Task: estimate the PET-OMat-S (machine-learned potential) result for intermetallic Co2RhAl (P4/mmm, No. 123).
Answer: energy of formation -0.3 eV per atom

Q: What does PET-OMat-S (machine-learned potential) give for CaPdNiP2 (I-4m2)?
A: The energy of formation is -0.8 eV per atom.

Q: What does MACE-MPA-0 (machine-learned potential) give for TiRuRhGe (F-43m)?
A: The energy of formation is -0.7 eV per atom.

Q: What does optB88-vdW give for hafnium nickel germanide (Hf4NiGe) (I422, No. 97)?
A: The energy of formation is -0.5 eV per atom.